Simulation summary

With LAK, we obtain for tetragonal CdSnO₂ in P4mm, no. 99 a theoretical band gap of 0.65 eV.